At the GGA-PBEsol level, the (100) Au8InSn2 surface (space group C2/m, #12) (film thickness 14.7 Å) shows a surface energy γ of 0.63 J/m².
According to HSE, the (001) SbP5 surface (space group P2_1/m, #11) (film thickness 10.8 Å) has an IP of 5.18 eV.
At the GGA-PBEsol level, the (010) surface of ScRhGe (space group Pnma) (4.1 Å film) shows a density of states N(E) averaged over approximately EF ± 0.2 eV of 0.839 states/eV per atom.
At the MACE-MPA-0 (machine-learned potential) level, the (100) TaNbWSi6 surface (space group Fmm2, #42) (film thickness 6.9 Å) shows a surface energy γ of 1.79 J/m².
According to r²SCAN, SnGe5Si8 (space group Imm2, #44) has a unit-cell parameter a of 3.950 Å, a lattice parameter b of 3.956 Å and a lattice constant c of 39.27 Å.
According to r2SCAN+rVV10, the (11-20) MgPb2S2Se surface (space group P3m1, #156) (film thickness 8.1 Å) has an IP of 5.18 eV.
According to WC, Sr2RuCuO6 (space group R3, #146) (remark: doubtful: it includes the strain energy of another functional's geometry) has a formation energy from the elements of -1.74 eV atom⁻¹.
According to SevenNet-l3i5 (machine-learned potential), BaSrLa2F10 (space group I4/mmm, #139) has a formation energy from the elements of -4.05 eV atom⁻¹.